PBEsol+DMFT gives intermetallic Ti3In (100) (space group I4/mmm, No. 139) (4.0 Å film) a maximum long-time d-shell magnetic moment in the paramagnetic phase of 0.349 μB, a maximum equal-time d-shell moment of 1.737 μB and a m*/m_band of 1.310.

PBEsol+DMFT predicts that a (110)-cut slab of manganese rhodium telluride (MnRhTe) (about 11 Å thick (on the ordered crystal's own axes), with Cd for the outermost Mn) has a maximum long-time d-shell magnetic moment in the paramagnetic phase of 3.907 μB and a maximum equal-time d-shell moment of 4.010 μB.

PBEsol+DMFT gives intermetallic VPd5 (010) (space group Cmmm, No. 65) (11.4 Å film) a maximum long-time d-shell magnetic moment in the paramagnetic phase of 1.067 μB, a maximum equal-time d-shell moment of 2.145 μB and a m*/m_band of 1.737.

PBEsol+DMFT predicts that Ag substituting for Pt in Fe3Pt (space group R-3m) (1 in 8) has a maximum long-time d-shell magnetic moment in the paramagnetic phase of 2.445 μB and a maximum equal-time d-shell moment of 2.708 μB.

PBEsol+DMFT predicts that the (001) surface of titanium tungsten carbide (Ti2W2C3) (space group C2/m, No. 12) (10.3 Å film) has a maximum long-time d-shell magnetic moment in the paramagnetic phase of 0.064 μB, a maximum equal-time d-shell moment of 1.536 μB and a m*/m_band of 1.036.

PBEsol+DMFT gives a neutral Y vacancy in YMnRuC2 (space group I-4m2) (25-atom cell) a maximum long-time d-shell magnetic moment in the paramagnetic phase of 0.660 μB and a maximum equal-time d-shell moment of 1.997 μB.

PBEsol+DMFT predicts that palladium phosphide (Pd2P) (space group Fm-3m, No. 225) has a maximum long-time d-shell magnetic moment in the paramagnetic phase of 0.029 μB, a maximum equal-time d-shell moment of 0.800 μB and a m*/m_band of 1.043.

PBEsol+DMFT predicts that a neutral Mo vacancy (site 3 of 4) in Mo4SSe6Te (space group Pm) (24-atom cell) has a maximum long-time d-shell magnetic moment in the paramagnetic phase of 0.182 μB and a maximum equal-time d-shell moment of 1.779 μB.

PBEsol+DMFT predicts that the V(Pd)^{×} defect in NiAs-type palladium monotelluride (32-atom cell) has a maximum long-time d-shell magnetic moment in the paramagnetic phase of 0.032 μB and a maximum equal-time d-shell moment of 0.768 μB.

PBEsol+DMFT gives the V(Ir)^{×} defect in La2RuIrP2O2 (space group P-4m2, No. 115) (32-atom cell) a maximum long-time d-shell magnetic moment in the paramagnetic phase of 0.039 μB and a maximum equal-time d-shell moment of 1.444 μB.

PBEsol+DMFT gives yttrium nickel telluride (Y2Ni2Te) (space group P-6m2, No. 187) a maximum long-time d-shell magnetic moment in the paramagnetic phase of 0.112 μB, a maximum equal-time d-shell moment of 1.008 μB and a m*/m_band of 1.235.

PBEsol+DMFT gives intermetallic CaNi8 (space group I4/mmm, No. 139) a maximum long-time d-shell magnetic moment in the paramagnetic phase of 0.302 μB and a maximum equal-time d-shell moment of 1.014 μB.

PBEsol+DMFT gives the (100) surface of titanium vanadium arsenide (TiVAs) (space group P4/nmm, No. 129) (7.1 Å film) a maximum long-time d-shell magnetic moment in the paramagnetic phase of 0.568 μB, a maximum equal-time d-shell moment of 2.038 μB and a m*/m_band of 1.337.

PBEsol+DMFT predicts that the Cu(Mn) defect in intermetallic MnCo2Al (space group Fm-3m, No. 225) (1 in 8) has a maximum long-time d-shell magnetic moment in the paramagnetic phase of 3.236 μB and a maximum equal-time d-shell moment of 3.460 μB.

PBEsol+DMFT predicts that the As(In) defect in titanium indium nitride (Ti2InN) (space group P63/mmc, No. 194) (12.5% As) has a maximum long-time d-shell magnetic moment in the paramagnetic phase of 0.132 μB and a maximum equal-time d-shell moment of 1.569 μB.

PBEsol+DMFT predicts that the Ir(Co) defect in intermetallic FeCoNiAl (space group F-43m, No. 216) (1 in 8) has a maximum long-time d-shell magnetic moment in the paramagnetic phase of 2.474 μB and a maximum equal-time d-shell moment of 2.698 μB.

PBEsol+DMFT predicts that intermetallic ZrNbAl4 (space group F-43m, No. 216) has a maximum long-time d-shell magnetic moment in the paramagnetic phase of 0.049 μB and a maximum equal-time d-shell moment of 1.746 μB.

PBEsol+DMFT gives intermetallic RhSn (10-10) (space group P63/mmc, No. 194) (10.1 Å film) a maximum long-time d-shell magnetic moment in the paramagnetic phase of 0.000 μB, a maximum equal-time d-shell moment of 1.129 μB and a m*/m_band of 1.069.

PBEsol+DMFT predicts that vanadium substituting for indium in rock-salt indium monoselenide (6.25% V) has a maximum long-time d-shell magnetic moment in the paramagnetic phase of 2.986 μB and a maximum equal-time d-shell moment of 3.150 μB.

PBEsol+DMFT predicts that intermetallic MnRu2Sn (space group Fm-3m, No. 225) (remark: not the ground state) has a maximum long-time d-shell magnetic moment in the paramagnetic phase of 3.454 μB and a maximum equal-time d-shell moment of 3.649 μB.

PBEsol+DMFT predicts that hafnium tantalum molybdenum carbide (HfTa2MoC3) (space group Cm, No. 8) has a maximum long-time d-shell magnetic moment in the paramagnetic phase of 0.000 μB, a maximum equal-time d-shell moment of 1.723 μB and a m*/m_band of 1.020.

PBEsol+DMFT gives the (100) surface of rubidium manganese selenide (RbMnSe2) (space group I-4m2, No. 119) (7.9 Å film) a maximum long-time d-shell magnetic moment in the paramagnetic phase of 3.868 μB and a maximum equal-time d-shell moment of 4.005 μB.

PBEsol+DMFT predicts that the Hf(Pd)^{×} defect in intermetallic HfFe4Pd (space group F-43m, No. 216) (24-atom cell) has a maximum long-time d-shell magnetic moment in the paramagnetic phase of 1.492 μB and a maximum equal-time d-shell moment of 2.221 μB.

PBEsol+DMFT gives intermetallic Sc3Ru2PdIn3 (10-10) (space group P-62m, No. 189) (6.6 Å film) a maximum long-time d-shell magnetic moment in the paramagnetic phase of 0.106 μB, a maximum equal-time d-shell moment of 1.472 μB and a m*/m_band of 1.051.